DFT results

Q: What does GGA-PBEsol give for HfNbMo6 [P4/mmm]?
A: The DOS within ~0.2 eV of E_F is 0.598 states/eV per atom, the Voigt–Reuss–Hill shear modulus is 97.09 GPa, the E_VRH is 256.8 GPa, the second-order elastic constant C11 is 362.8 GPa, the second-order elastic constant C12 is 207.3 GPa and the second-order elastic constant C13 is 152.7 GPa.

Task: estimate the HSE06 result for titanium indium carbide (Ti3InC) [Cmmm, orthorhombic].
Answer: DOS within ~0.2 eV of E_F 0.386 states/eV per atom

Task: estimate the AM05 result for intermetallic Hf2V3Co [R-3m, rhombohedral] (under uniaxial strain of +1% in the [11-20] direction).
Answer: DOS within ~0.2 eV of E_F 0.829 states/eV per atom

Task: estimate the r²SCAN result for intermetallic W2IrCo [Pmmm, orthorhombic].
Answer: DOS within ~0.2 eV of E_F 0.511 states/eV per atom, mean Fermi speed 5.173 10⁵ m/s, direction-averaged Drude plasma frequency 6.125 eV and orientationally averaged ρλ figure of merit 9.060 10⁻¹⁶ Ω m²